First-principles data

Crystal & Space group & Functional & Result \\
\hline
Ga$_{4}$ZnPt$_{3}$Ca$_{2}$ & P$\bar{4}$m2 & DFT-r2SCAN & Ca 3d contribution to N(E$_{F}$) in states per eV per Ca atom 0.40; Pt 5d contribution to N(E$_{F}$) in states per eV per Pt atom 0.29; Zn 3d contribution to N(E$_{F}$) in states per eV per Zn atom 0.015; Ga 4s contribution to N(E$_{F}$) in states per eV per Ga atom 0.058; Ga 4p contribution to N(E$_{F}$) in states per eV per Ga atom 0.52 \\
AlCo$_{2}$Nb$_{2}$Sb & I$\bar{4}$2d & DFT-r2SCAN & energy spacing of the two uppermost valence bands 0.00 eV \\
PdRb$_{2}$Se$_{16}$ & P$\bar{4}$b2 & r2SCAN+rVV10 & conduction-band effective mass parallel to the ab plane 0.61 m0; effective mass of electrons along the crystallographic c axis 1.0 m0 \\
ZnMg$_{2}$La & F$\bar{4}$3m & DFT-r2SCAN & compression modulus 46 GPa \\
Y$_{6}$C$_{2}$AsS$_{3}$ & C2/m & DFT-r2SCAN & elastic stiffness C11 201 GPa; elastic stiffness C12 38.5 GPa; elastic stiffness C13 50.6 GPa; elastic stiffness C22 197 GPa; elastic stiffness C23 68.6 GPa; elastic stiffness C33 180 GPa \\
MgSiSe$_{3}$ & P2$_{1}$/c & r2SCAN+rVV10 & compression modulus 25 GPa \\
Ba5P4 & Pnma & r2SCAN+rVV10 & ΔH$_{f}$ -1.29 eV/atom \\
AuTeO$_{4}$ & Cmmm & r2SCAN+rVV10 & real permittivity ε′ at 633 nm 4.2; imaginary dielectric function ε$_{2}$(633 nm) 5.3 \\
BaZnCl4 & Pnna & r2SCAN+rVV10 & energy spacing of the two uppermost valence bands 0.01 eV \\
Ni2IrGe & P4/mmm & DFT-r2SCAN & principal EFG component V$_{zz}$ at the Ni site 2.12 ×10²¹ V/m²; EFG asymmetry parameter η at the Ni site 0.66; unsigned quadrupole coupling constant (QCC) of Ni 8.30 MHz; highest Ni NQR frequency 4.44 MHz; principal EFG component V$_{zz}$ at the Ge site 5.23 ×10²¹ V/m²; EFG asymmetry parameter η at the Ge site 0.00 \\
PaH$_{2}$Te & Pmmn & DFT-HSE06 & calculated E$_{g}$^dir 0.51 eV \\
SrYMg2Ni8 & R3m & DFT-r2SCAN & principal EFG component V$_{zz}$ at the Sr site -0.11 ×10²¹ V/m²; EFG asymmetry parameter η at the Sr site 0.00; unsigned quadrupole coupling constant (QCC) of Sr 0.841 MHz; highest Sr NQR frequency 0.140 MHz; principal EFG component V$_{zz}$ at the Y site -0.15 ×10²¹ V/m²; EFG asymmetry parameter η at the Y site 0.00 \\